Cu self-diffusion along the coincidence interface of Cu(111) with N-terminated wurtzite AlN(000-1), matched at 13:9 surface cells, rotated by 13.9°, AlN strained by -2.2% and -2.2%
functional: PBEsol
remark: the same calculation in r2SCAN missed its lab check; an idealized interface
migration barrier of the Cu vacancy (along [-101]): 1.03 eV
migration barrier of the Cu vacancy (along [1-21]): 1.03 eV
migration barrier of the Cu self-interstitial (along [-101]): 0.54 eV
migration barrier of the Cu self-interstitial (along [1-21]): 0.54 eV

Cu self-diffusion along the Σ3 (111)[1-10] symmetric tilt grain boundary in fcc Cu
functional: RPBE
remark: the same calculation in r2SCAN missed its lab check
migration barrier of the Cu vacancy (along [1-10]): 0.65 eV
migration barrier of the Cu vacancy (along [11-2]): 0.65 eV
migration barrier of the Cu self-interstitial (along [1-10]): 0.11 eV
migration barrier of the Cu self-interstitial (along [11-2]): 0.11 eV

Cu self-diffusion along the coincidence interface of Cu(111) with two sheets of 2H-MoS2, matched at 19:12 surface cells, rotated by 6.6°, MoS2 strained by -0.2% and -0.2%
functional: r2SCAN+rVV10
remark: the same calculation in r2SCAN missed its lab check; an idealized interface
migration barrier of the Cu vacancy (along [-101]): 0.81 eV
migration barrier of the Cu vacancy (along [1-21]): 0.81 eV
migration barrier of the Cu self-interstitial (along [-101]): 0.99 eV
migration barrier of the Cu self-interstitial (along [1-21]): 0.99 eV

Cu self-diffusion along the coincidence interface of Cu(111) with Si-terminated 3C-SiC(111), matched at 13:9 surface cells, rotated by 13.9°, SiC strained by -1.4% and -1.4%
functional: RPBE
remark: the same calculation in r2SCAN missed its lab check; an idealized interface
migration barrier of the Cu vacancy (along [-101]): 0.54 eV
migration barrier of the Cu vacancy (along [1-21]): 0.54 eV
migration barrier of the Cu self-interstitial (along [-101]): 0.51 eV
migration barrier of the Cu self-interstitial (along [1-21]): 0.51 eV